Simulation summary

Task: estimate the PBEsol result for TaNbN2 (Pmm2).
Answer: formation enthalpy -1.34 eV atom⁻¹

Task: estimate the WC result for tetragonal Hf2ZrTaN4 (I-4m2).
Answer: formation enthalpy -1.96 eV atom⁻¹